Simulation summary

C12H8Cl2N2O5 (P-1) | r2SCAN+rVV10 shifted to the HSE06 gap | computed absorption onset energy minus bandgap: 0.97 eV | direct absorption onset at α = 10 μm⁻¹: 3.46 eV | coefficient of direct absorption for 589 nm light: 0.00 per μm | maximum theoretical PV efficiency for a 0.5-micrometer-thick absorber (direct absorption only): 3.0 %
Al4Zn3Ag (C2/m) | r2SCAN meta-GGA | plasma energy: 8.36 eV | rms electron group velocity at E_F: 11.1 ×10⁵ m/s | figure of merit ρ_0λ: 8.34 ×10⁻¹⁶ Ω m² | minimum plasma frequency: 7.67 eV | plasma frequency along the direction where it is highest: 9.10 eV | resistivity–mean free path product along the best axis: 7.36 ×10⁻¹⁶ Ω m²